Simulation summary

Compound; Space group; Method; Sommerfeld coefficient γ in r2SCAN [mJ/(mol K²)]
GaSnO2 (gallium tin oxide); R-3m; r2SCAN with the coupling to phonons; 1.31
Zr2TaSi2; P4/mbm; r2SCAN with the coupling to phonons; 4.66